Computed values

crystal  symmetry  system  method  remark  ν_res for phonon scattering [THz]
zinc-blende BP  F-43m  Co on B's site, charge +1, 1 unpaired electron  PBEsol (partly with r²SCAN force constants) + T-matrix  not checked against measurements; leaves out scattering by the defect's spin or reorientation; rough, as its spin state depends on the k-points  2.9